Simulation summary

* Sc3Ir2Ni(101) [P4/mmm], 6.0 Å thick layer: DFT (PBEsol) surface energy 2.12 J/m²
* LaVN2 [P3121], (10-10) surface, 16.0 Å film: DFT (r2SCAN) (remark: doubtful: it includes the strain energy of another functional's geometry) surface energy 1.37 J/m²
* TiV2Cr [P4/mmm], (110) surface, 4.1 Å film: DFT (PBEsol) surface energy 2.49 J/m²
* Ba2CdAsBi(110) [Cmc21], 18.3 Å thick layer: DFT-LDA (remark: doubtful: it includes the strain energy of another functional's geometry) surface energy 0.80 J/m²
* RbGdTe4(100) [P4/nbm], 6.8 Å thick layer: DFT (PBEsol) surface energy 0.42 J/m²
* Cs3PtO4(100) [I4/mmm], 13.5 Å thick layer: MACE-MPA-0 (machine-learned potential) surface energy 0.38 J/m²
* MgHgS2 [R-3m], (11-20) surface, 3.9 Å film: hybrid DFT (HSE06) surface energy 0.12 J/m²
* Ni5In3Sn2 [Cmcm], (010) surface, 12.7 Å film: hybrid DFT (HSE06) (remark: doubtful: it includes the strain energy of another functional's geometry) surface energy 1.32 J/m²
* Y5Te(110) [P4/mmm], 13.4 Å thick layer: PET-OMat-S (machine-learned potential) surface energy 0.67 J/m²
* CoNi2Al2(001) [I4/mmm], 7.2 Å thick layer: DFT (r2SCAN) surface energy 2.47 J/m²
* RuH [Fm-3m], (110) surface, 9.8 Å film: DFT (r2SCAN) surface energy 2.44 J/m²
* TiIr3(0001) [P63/mmc], 8.8 Å thick layer: PET-MAD-S 1.6 (machine-learned potential) surface energy 2.81 J/m²